scandium aluminum nitride ScAl7N8 [Cm], Si_i defect, ordered phase of the alloy
functional: DD-RSH-CAM
remark: a lower state may be missing; this method missed its lab check
transition level ε(2+/0) measured from the VBM: 4.19 eV
transition level ε(2+/0) measured down from the CBM: 1.82 eV

atomic Cl adsorbed on Co/Si-terminated CoSi(100) precovered with 2.6 acac per nm², 1.56 nm² cell, acac: acetylacetonate
functional: r2SCAN+rVV10//rev-vdW-DF2
remark: the same calculation in rev-vdW-DF2 missed its lab check on clean surfaces; the slab's lower magnetic state isn't used; the clean surface's cell may differ in width
adsorption energy relative to that on the clean surface (positive = destabilized): 0.16 eV

a Ga dangling bond (backed by three N) near the interface of SiO2 on GaN(1-100), 0.7 Å into the GaN from interface 2, total charge +1, reaction: Ga-H + H on an anion → bare Ga + H2
functional: HISS + transition-state theory with a kT/h prefactor
remark: one path at one site in one model; not checked against measurements
log10(k_reverse [s⁻¹]) at 125 °C, incl. ZPE: 8.9
log10(k_reverse [s⁻¹]) at 400 °C, incl. ZPE: 10.8

scission of the Ge–O linkage in Ge(GeH3)3–OGeH3 (cluster representing the native oxide on Ge) by the HF2⁻ anion in water, microsolvated by 3 extra waters, 1 mol/L etchant, associative route
functional: r2SCAN-D4/SMD//B3LYP-D4
remark: this method missed its lab check
Gibbs energy change ΔG for forming the prereaction complex from the separated reactants at 25 °C: 20.2 kJ/mol
Gibbs free energy of the intermediate (adduct) relative to the separated reactants at 25 °C: 40.2 kJ/mol
Gibbs energy of the second transition state relative to the separated reactants (Ge-F forms, Ge-O breaks and H transfer, 25 °C): 65.4 kJ/mol
Gibbs energy ΔG of the post-reactive complex relative to the reactants at infinite separation (25 °C): 17.0 kJ/mol

gallium aluminum phosphide GaAl3P4 [P-43m], Sb_Ga defect, atomically ordered alloy, each species in equilibrium with its pure elemental phase
functional: r2SCAN with HSE06 band edges
remark: not checked against measurements
formation energy for EF in the middle of the band gap: 2.64 eV
stable charge state q at midgap EF: 1 e

rutile germania [P4_2/mnm], Co_Ge defect, charge -2, spin 3/2, about D2h symmetry, nucleus: O with 3 Ge at 1.87 to 1.90 Å, 4.46 Å from the atom with the most spin, mean of 8 alike
functional: PBEsol on HSE06 geometries
isotropic ¹⁷O hyperfine constant A_iso: -0.87 MHz
uniaxial hyperfine constant b of the oxygen-17 nucleus (A∥ = a + 2b): -0.27 MHz
¹⁷O quadrupolar coupling constant CQ: 7.84 MHz
∫(ρ↑ − ρ↓) dV over the atom's Voronoi cell: 0.003 electrons

SiO2(101) (α-cristobalite, 4.9 single silanols/nm²), band of the Hf-O stretch of OH bonded to Hf (mixed with the bend of OH bonded to Hf; the 3rd highest in wavenumber of 3 such; 2 modes per cell) at the reacting site before the step Hf-O-H* + InMe3 → Hf-O-InMe2* + CH4 (earlier: HfCl4 binds at O-H and loses Cl as HCl, then H2O replaces the grafted group's Cl with OH, releasing HCl (three times)), 1.6 nm² surface cell
functional: r2SCAN+rVV10
mean length of the bonds involved in the stretch: 2.016 Å
Cartesian force constant of the bonded pair projected onto the bond axis: 15.1 eV/Å²
contribution of the assigned motion to the band: 61 %

the gas-phase protolysis WOF4 + HBr → WOBrF3 + HF
functional: transition-state theory with Eckart tunneling on PBE0-D3(BJ)//ωB97X-D3(BJ)
remark: the same calculation in ωB97M-V missed its lab check on rates
base-10 logarithm of the limiting high-pressure rate constant k∞ in cm³ molecule⁻¹ s⁻¹ at 100 °C: -19.5
base-10 logarithm of the limiting high-pressure rate constant k∞ in cm³ molecule⁻¹ s⁻¹ at 200 °C: -18.1
base-10 logarithm of the limiting high-pressure rate constant k∞ in cm³ molecule⁻¹ s⁻¹ at 300 °C: -17.2
base-10 logarithm of the limiting high-pressure rate constant k∞ in cm³ molecule⁻¹ s⁻¹ at 400 °C: -16.6

initially clean W(110) with 21.2 O atoms added per nm², recoil ejection of O from the surface, single trajectory, topmost O bonded to 1 surface W atom and given 9.18 eV of kinetic energy along the outward normal, 0.85 nm² supercell, T = 0 K
functional: r2SCAN molecular dynamics
displacement of O along the outward surface normal after 5.41 fs: 0.53 Å
displacement of O along the outward surface normal after 12.45 fs: 1.05 Å
displacement of O along the outward surface normal after 21.87 fs: 1.53 Å
displacement of O along the outward surface normal after 36.22 fs: 2.04 Å
displacement of O along the outward surface normal after 57.03 fs: 2.54 Å

ZrO2:La,Mo (12.5 and 6.25 cat%, respectively) in the monoclinic P21/c phase, unstressed, disorder represented by a single Zr26La4Mo2O64 quasirandom cell
functional: r2SCAN+rVV10
remark: the monoclinic phase is strongly distorted
average Born effective charge of La: 4.32 e
average Born effective charge of Zr: 5.39 e
average Born effective charge of Mo: 6.91 e
average Born effective charge of O: -2.67 e

unsupported 6-cation-layer ZrO2 (-111) slab cleaved from the monoclinic P21/c phase, unpassivated, 1 Hf on Zr sites per 44 Å² surface cell, dopants in the central layers
functional: LDA on r2SCAN+rVV10 geometries
remark: not checked against measurements
solution energy (taking up monoclinic HfO2 and giving off monoclinic ZrO2): 0.017 eV per Hf
absolute change on doping in the vacuum-level difference between the two faces: 0.02 eV

gaseous Ni(PMe3), name: (trimethylphosphine)nickel
functional: binary-encounter-Bethe (BEB) theory on G0W0 levels//ωB97X-D3(BJ)
remark: not checked against measurements; a ground state's spin is unsure
electron collisional ionisation rate coefficient in a Maxwellian plasma with kT_e = 2 eV: 2.9e-15 m³/s
electron collisional ionisation rate coefficient in a Maxwellian plasma with kT_e = 3 eV: 1.2e-14 m³/s
electron collisional ionisation rate coefficient in a Maxwellian plasma with kT_e = 5 eV: 4.5e-14 m³/s
electron collisional ionisation rate coefficient in a Maxwellian plasma with kT_e = 10 eV: 1.7e-13 m³/s

HI adsorbed on Al-terminated Al3Ta(110) precovered with 6.5 I per nm², supercell area of 1.4 nm²
functional: r2SCAN+rVV10//rev-vdW-DF2
remark: the same calculation in rev-vdW-DF2 missed its lab check on clean surfaces; an adsorbed state may be short-lived; the layer has a lower arrangement that the search missed
adsorption energy relative to that on the clean surface (positive = destabilized): 0.02 eV

amorphous Ga2O3, Ga atom (bonded to 4 O at 1.83 to 1.85 Å), defect-free, quenched sample 8
functional: r2SCAN
remark: such values missed their lab check; a learned potential made the glass
NQCC C_Q for Ga-71: 14.8 MHz
quadrupolar asymmetry parameter ηQ: 0.55

clean Ge(001)-2x1, reaction Ga(C2H5)3(g) → Ga(C2H5)2* + C2H5* (dissociative adsorption; the two halves go to the two atoms of one dimer) at whichever two nearby dimer atoms give the lowest path (bare Ge and bare Ge), 2.56 nm² supercell
functional: r2SCAN+rVV10
remark: not checked against measurements
adsorption energy before reaction (negative if bound): -1.24 eV
E_rxn (product vs. separated reactants): -2.38 eV
energy of reaction from isolated reactants to product, at the best site identified: -2.50 eV

amorphous In-Zn mixed oxide with a molar In-to-Zn ratio of 1:2, O atom (bonded to 2 In and 2 Zn; 3.38 Å from the defect) at interstitial H (charge +1; as a hydroxyl; nearest metals Zn at 2.4 Å, Zn at 2.5 Å, Zn at 2.6 Å, In at 2.7 Å and Zn at 3.0 Å)
functional: HSE06 on r2SCAN geometries
remark: such values missed their lab check; a learned potential made the glass
¹⁷O quadrupole coupling constant (C_Q): 2.00 MHz

the reaction MoOCl4* → MoCl4* + O* on Mo(321) precovered with 16.2 B per nm², 1.11 nm² cell
functional: optB88-vdW//rev-vdW-DF2
remark: the same calculation in rev-vdW-DF2 missed its lab check on clean surfaces' barriers; it may split as it lands; the search may have missed a lower arrangement of the layer; the barrier may be far too high, as the top wasn't joined to the reactant; no saddle, as the path falls straight to the products
top of the proposed energy profile, referenced to the adsorbed reactant: 0.58 eV

Si(100)-2×1 surface saturated with H–Si–Si–OH dimers, all oriented the same way within a row, C atom (in a molecule with no bond to the surface; bonded to O and 2 C) of intact adsorbed acetone, surface coverage 0.85 nm⁻²
functional: r2SCAN on r2SCAN+rVV10 geometries
remark: the surface is metastable, as it has a lower form; at best metastable, as a reacted form is lower; less sure, as electrons probably drifted into a level that the hole pulls down; a charge-transfer final state, so the main line may lie higher
QTAIM charge of C in the presence of the core hole, including the hole's charge: -0.16 e
ΔN_Bader of the adsorbate (core-hole state minus ground state, overestimates charge transfer): 0.71

titanium carbide [Fm-3m], P_i diffusion, ground state P on a C site with the C atom pushed out, 1 bar each of PH3 and H2, dilute limit, no compound formation
functional: RPBE + harmonic transition-state theory on rescaled r2SCAN geometries and vibrations
remark: not checked against measurements; the lowest interstitial has a host atom off its site, which may take a high barrier to reach; in the undisturbed crystal it would dissolve less, bind to vacancies more strongly and perhaps move faster; a lower path may have been missed; reaching this path from the most stable site may cost more
base-10 logarithm of the permeability in atoms per meter per second at 100 °C: -76.3
base-10 logarithm of the permeability in atoms per meter per second at 400 °C: -32.0
base-10 logarithm of the permeability in atoms per meter per second at 800 °C: -11.3

MnCl2 in its bulk form [R-3m], etch reaction MnCl2(s) + dmpe(g) → MnCl2(dmpe)(g) (dmpe = 1,2-bis(dimethylphosphino)ethane)
functional: HSE06-D3(BJ)//r2SCAN+rVV10
remark: only r2SCAN+rVV10 has a lab check's verdict
overall ΔE per removed atom: 0.48 eV

gaseous ZrCl2(NH2)2, name: diamidodichlorozirconium
functional: binary-encounter-Bethe (BEB) theory on G0W0 levels//ωB97X-D3(BJ)
remark: not checked against measurements
total electron-impact ionization cross section at 12 eV: 0.476 Å²
total electron-impact ionization cross section at 15 eV: 2.95 Å²
total electron-impact ionization cross section at 20 eV: 7.02 Å²
total electron-impact ionization cross section at 30 eV: 12.3 Å²
total electron-impact ionization cross section at 50 eV: 16.4 Å²
total electron-impact ionization cross section at 70 eV: 17.2 Å²

iridium oxide [P4_2/mnm], vacancy-mediated hafnium diffusion, substitutional on the Ir site, paired with V_Ir
functional: r2SCAN
remark: not checked against measurements; a structure wasn't relaxed in its final electronic state
binding energy of the solute–vacancy pair (positive values mean binding): 0.10 eV

amorphous In-Ga mixed oxide with a molar In-to-Ga ratio of 1:2, In atom (neighbours O at 2.04, 2.05, 2.08 and 2.13 Å; nearest metal Ga at 3.12 Å; 5.6 Å from the defect) at an O vacancy (charge +1; the missing O was bonded to 1 In and 2 Ga; nearest metals Ga at 2.0 Å, In at 2.0 Å, Ga at 2.5 Å, Ga at 3.0 Å and Ga at 3.4 Å)
functional: LAK on r2SCAN geometries
remark: a learned potential made the glass; this form is never the stable one in HSE06
s-orbital spin population in the atom's PAW sphere: 0.002 electrons
atomic p spin population (PAW sphere): 0.001 electrons
net spin of d character in the atom's projector augmented-wave sphere: 0.001 electrons

amorphous InGaZnO_x (In/Ga/Zn molar ratio 1/4/1), O atom (neighbours Ga at 1.85 Å (which has 4 O), Ga at 1.98 Å (5 O), In at 2.20 Å (6 O), Zn at 2.24 Å (5 O)), quenched structure 3, no defects, broadening of 1 eV, energy axis shifted so the ZnO peak matches experiment
functional: r2SCAN with a full core hole
remark: not checked against measurements; a learned potential made the glass
σ_peak (O K-edge absorption, 1st of 2 peaks): 1.50 Mb
σ_abs at O K-edge peak 2 of 2: 0.35 Mb

corundum (aluminum oxide), V_O–Ge_Al complex, N↑ − N↓ equivalent to 0 μB at q = +1 and 1 μB at q = 0
functional: HISS
remark: such values missed their lab check
structural relaxation energy of the q = +1 state from the atomic positions of the q = 0 state: 1.42 eV
Huang–Rhys factor in charge state +1, starting from the geometry of charge state 0: 21
effective phonon energy ħΩ in charge state +1, along the +1/0 configuration coordinate: 60 meV
structural relaxation energy of the q = 0 state from the atomic positions of the q = +1 state: 1.48 eV
Huang–Rhys factor in charge state 0, starting from the geometry of charge state +1: 22
effective phonon energy ħΩ in charge state 0, along the +1/0 configuration coordinate: 58 meV

decomposition RuF* ⟶ Ru* + F* over Al/Ru-terminated RuAl(110)
functional: optB88-vdW//rev-vdW-DF2
remark: the same calculation in rev-vdW-DF2 missed its lab check; the saddle has no imaginary mode on a rigid slab
forward barrier Ea,fwd, referenced to the adsorbed reactant: 0.34 eV

β-Si3N4 [P63/m], interstitial O, charge -2
functional: PBEsol (partly with r2SCAN force constants) + T-matrix
remark: not checked against measurements; the defect's scattering is probably a little low; a charged defect's resonance can depend on the cell's size; this method makes the pure crystal's conductivity far too high
lowest phonon scattering resonance frequency (sharp or broad) from phase-shift analysis: 5.7 THz

second transition state in the aqueous cleavage of the In-O bond of InF2(H2O)-OIn(OH)2(H2O) (a cluster model of In2O3) by H2O2 (keeping its O-O bond), 3 further explicit waters, etchant at 1 mol/L, a path on which the metal first binds the new group; at this point: H transfer
functional: ωB97M-V/SMD//B3LYP-D4
In–O(leaving group) Wiberg bond index: 0.38
IAO net charge q(In) of the central atom: 1.60 e
net atomic charge of the leaving O from IAO population analysis: -0.90 e

a Si dangling bond (backed by three O) near the interface of SiO2 on Si(110), 4.3 Å into the amorphous SiO2 from interface 2, total charge 0, reaction: Si-H + HF → Si-F + H2
functional: r2SCAN+rVV10
remark: one path at one site in one model; the reactants have a lower arrangement; not checked against measurements
initial-state energy relative to the isolated neutral passivated site and gas-phase HF: -0.15 eV

monoclinic hafnia [P2_1/c], V_O–Lu_Hf complex, global-minimum configuration found for each charge state
functional: r2SCAN
remark: not checked against measurements
relaxation volume at charge -1, Fermi level at the top of the valence band: 3.8 Å³
defect relaxation volume in charge state -1 at EF = E_CBM: 2.9 Å³
∂E^f/∂ε_biax, (001) plane, tensile ε > 0, q = -1, EF = VBM: -104 meV/%
strain sensitivity of the charged-state formation energy at the VBM, q = -1, uniaxial tensile stress along [100], signed per unit tensile strain: -63 meV/%

one sulfur atom incorporated substitutionally on the tantalum sublattice 3.7 Å beneath the epsilon-TaN(10-11) surface terminated by nitrogen
functional: rev-vdW-DF2
remark: this method missed its lab check on pure metals; metastable, as a structure with a displaced host atom lies over 1 eV lower
incorporation energy of S in place of Ta (vs. gaseous H2S less H2 for S, crystalline Ta for the removed atom): 7.02 eV

diniobium nitride [P-31m], W_i defect
functional: r2SCAN
remark: not checked against measurements
solution energy of W relative to bulk W: 6.60 eV